Calculations on a substitutional Fe impurity at the W site (site 2 of 2) in NbW<sub>2</sub>Mo<sub>2</sub>C<sub>5</sub> (P3m1) (site fraction 1/8) with r²SCAN yield a substitution energy of 2.14 eV.
Calculations on a substitutional N impurity at the S site in SrCu<sub>2</sub>S<sub>2</sub> (I4/mmm) (site fraction 1/10) with SevenNet-l3i5 (machine-learned potential) yield a substitution energy of 2.57 eV.
Calculations on As substituting for Al in B2 RuAl (Pm-3m) (1 in 16) with PET-OMat-S (machine-learned potential) yield a substitution energy of 0.34 eV.
With LDA, we obtain for a substitutional Ge impurity at the Sb site in Mg<sub>4</sub>InSb (R-3m) (site fraction 1/4) a substitution energy of 0.20 eV.
Calculations on a substitutional Nb impurity at the Zr site in ZrSiC<sub>2</sub> (R3m) (site fraction 1/7) with MACE-MPA-0 (machine-learned potential) yield a substitution energy of -0.68 eV.
With GGA-PBEsol, we obtain for Ga substituting for Ge (site 5 of 5) in Ge5Si7 (P1) (1 in 10) (remark: doubtful: it includes the strain energy of another functional's geometry) a substitution energy of 0.50 eV.
Calculations on In substituting for Si in Ge3Si (Pmn21) (1 in 8) with TPSS (remark: doubtful: it includes the strain energy of another functional's geometry) yield a substitution energy of 0.72 eV.
Calculations on a substitutional Fe impurity at the Mn site (site 1 of 2) in hausmannite (manganomanganic oxide) (site fraction 1/12) with GGA-PBEsol yield a substitution energy of 0.72 eV.
With LDA, we obtain for a substitutional S impurity at the N site in Zr<sub>2</sub>CN (Pmmm) (+3% biaxial strain in the (100) plane (cubic {110}), 1 in 8 substituted) (remark: doubtful: it includes the strain energy of another functional's geometry) a substitution energy of 1.21 eV.
With PET-OMat-S (machine-learned potential), we obtain for Sb substituting for Sn (site 2 of 2) in a sheet of Sn3SiS8 (1 in 6) a substitution energy of 0.93 eV.
Calculations on a substitutional Ga impurity at the Cd site (site 2 of 3) in Cd<sub>3</sub>Zn<sub>3</sub>S<sub>4</sub>Se<sub>2</sub> (P3m1) (site fraction 1/9) with MACE-MPA-0 (machine-learned potential) yield a substitution energy of 0.11 eV.
With PET-OMat-S (machine-learned potential), we obtain for a substitutional Hg impurity at the In site in InCu<sub>3</sub>O<sub>2</sub> (R-3m) (site fraction 1/4) a substitution energy of 0.42 eV.
Calculations on Ta substituting for W (site 1 of 3) in W3MoO12 (P4) (1 in 6) with GGA-PBEsol yield a substitution energy of -0.46 eV.
Calculations on P substituting for Se in HgSe (R3m) (under -1.2% of biaxial strain in the (111) plane, 1 in 16) with LDA yield a substitution energy of 0.93 eV.
Calculations on a substitutional Cl impurity at the Se site (site 2 of 5) in Cd<sub>3</sub>Mg<sub>3</sub>SSe<sub>5</sub> (P3m1) (site fraction 1/20) with r2SCAN+D3(BJ)-ATM (remark: doubtful) yield a substitution energy of 0.79 eV.
Calculations on a substitutional Cd impurity at the Bi site in tetragonal bismuth(III) oxyiodide (P4/nmm) (site fraction 1/8) with LDA yield a substitution energy of 1.21 eV.